DFT results

At the PBEsol level, Ru$_{2}$Co$_{3}$Ni$_{9}$Zn$_{2}$ (Fmm2, #42) shows a volumetric mass density of 9.830 g/cm^3, a mean nearest-neighbour distance of 2.467 Å, a unit-cell parameter a of 7.048 Å, a unit cell dimension b of 7.083 Å, a c lattice constant of 14.05 Å and an average nearest-neighbor distance around Ni (CN = 12) of 2.494 Å.
According to r2SCAN, a Na-on-Sr substitution in Sr$_{3}$Al$_{3}$Ge$_{2}$SbO$_{14}$ (P321, #150) (1 in 6) has a net spin magnetisation per cell of 1 μB and a maximum local spin moment of 0.106 μB.
At the PBE0-1/3 level, a Ge-on-In substitution (site 3 of 3) in In$_{7}$Te$_{10}$ (R32, #155) (1 in 14) shows a net spin magnetisation per cell of 1 μB and a maximum local spin moment of 0.172 μB.
According to r2SCAN, the (110) surface of HfWO4 (I41md) (4.8 Å film) has a surface energy of 1.5 J/m^2.
At the r2SCAN level, a Ga-on-Al substitution (site 2 of 3) in Al$_{3}$B$_{2}$P$_{5}$ (R3m, #160) (1 in 9) shows an energy of substitution of 0.3 eV.
According to rev-vdW-DF2, the (001) surface of Ni4CuSe8 (F-43m) (14.8 Å film) has a N(E) within ~0.2 eV of E$_{F}$ of 0.607 states/eV per atom.
At the HSE06 level, a Pt-on-Pd substitution in LaPdCuSn$_{2}$ (Cmme, #67) (1 in 6) shows a N(E) within ~0.4 eV of E$_{F}$ of 0.347 states/eV per atom.
At the r2SCAN level, Li$_{2}$AlGaTe$_{2}$Se$_{2}$ (P1, #1) shows a direction-averaged hole mass m$_{h}$ (harmonic mean) of 0.472 m_e and an E$_{mix}$ (ref. Li$_{2}$AlGaTe$_{4}$ and Li$_{2}$AlGaSe$_{4}$, both Pc) of 14.52 meV atom⁻¹.
At the LDA level, a Bi-on-Se substitution (site 5 of 5) in Hf$_{4}$ZrS$_{5}$Se$_{5}$ (Cm, #8) (1 in 10) shows a computed highest occupied to lowest unoccupied eigenvalue gap of 0.000 eV.
At the LDA level, a (110) film of Fe4IrAl5 (about 8 Å thick) shows a net magnetization of 0.5 μ_B/atom.
According to HSE03, a Sb-on-Sn substitution in SrIrZnSn (R3m, #160) (1 in 8) has a N(E) within ~0.4 eV of E$_{F}$ of 0.330 states/eV per atom.
At the PBEsol level, a Si-on-Al substitution in full-Heusler Co$_{2}$FeAl (1 in 8) (remark: doubtful) shows a N(E) within ~0.4 eV of E$_{F}$ of 0.511 states/eV per atom and a DOS spin polarization near E$_{F}$ of -18.58 %.
At the SevenNet-0+D3(BJ) (machine-learned potential) level, ZnAl$_{2}$SiN$_{4}$ (I$\bar{4}$2m, #121) shows an atomic volume of 10 A^3/atom.
According to PBEsol, Ag2TeI4 (I4/m) has a bulk modulus of 12 GPa.
At the r2SCAN level, the neutral B interstitial in Au$_{7}$Cu$_{2}$ (P$\bar{6}$2m, #189) (27-atom cell) (remark: doubtful) shows a N(E) within ~0.4 eV of E$_{F}$ of 0.277 states/eV per atom.
At the HSEsol level, HgZn$_{5}$S$_{3}$Se$_{3}$ (Pm, #6) shows a computed largest energy gap near the Fermi level of 1.956 eV and a computed highest occupied to lowest unoccupied eigenvalue gap of 1.956 eV.
According to PET-OMat-S+D3(BJ) (machine-learned potential), a neutral Ba monovacancy in SrSi2-type BaSi$_{2}$ (48-atom cell, Ba-rich) has a formation energy E$_{f}$ of 2.7 eV.
At the PBEsol level, the (001) face of YHfSb (P4/nmm, #129) (8.1 Å film) (remark: doubtful) shows a N(E) within ~0.2 eV of E$_{F}$ of 0.833 states/eV per atom.
At the HSE06 level, a neutral Ga monovacancy (site 2 of 6) in InGa$_{6}$AlP$_{8}$ (P1, #1) (32-atom cell, from the pure elements) (remark: doubtful: it includes the strain energy of another functional's geometry) shows a formation energy E$_{f}$ of 3.3 eV.
At the HISS level, an As-on-Bi substitution in BaBi$_{2}$Al$_{2}$O$_{7}$ (R32, #155) (1 in 8) shows a computed largest energy gap near the Fermi level of 4.972 eV and a computed highest occupied to lowest unoccupied eigenvalue gap of 4.972 eV.
At the LDA level, the (0001) face of Co$_{3}$Ga$_{2}$Al$_{2}$ (R$\bar{3}$m, #166) (6.4 Å film) (remark: doubtful: it includes the strain energy of another functional's geometry) shows a surface energy of 1.7 J/m^2.
At the PBEsol level, an Ir-on-Si substitution in cubic perovskite SrSiO$_{3}$ (25% Ir) shows a net spin magnetisation per cell of 1 μB and a maximum local spin moment of 0.421 μB.
According to PBEsol, Na$_{2}$Nb$_{2}$Se$_{3}$S (P3m1, #156) has an elastic tensor component C$_{13}$ of 36.16 GPa, an elastic tensor component C$_{33}$ of 120.6 GPa, an elastic tensor component C$_{44}$ of 37.99 GPa, a Poisson's ratio (Hill) of 0.238, a polycrystalline longitudinal elastic wave velocity v$_{l}$ of 4.933 km s⁻¹ and a transverse acoustic velocity v$_{T}$ in polycrystalline form of 2.891 km s⁻¹.
At the PBEsol level, the (110) face of VTiSi$_{4}$ (F222, #22) (6.0 Å film) shows an E$_{vac}$ − E$_{F}$ of 4.3 eV.